Computed values

## In3GaSe4 [P-1], Si substituting for In (site 3 of 3), 1 in 12
vdW-DF-C09 results
remark: doubtful: it includes the strain energy of another functional's geometry
substitutional energy: 1.35 eV